Computed values

formula	symmetry	theory	formation energy from the elements [eV per atom]
Ni2VSe4	P-42m	r2SCAN+rVV10	-0.50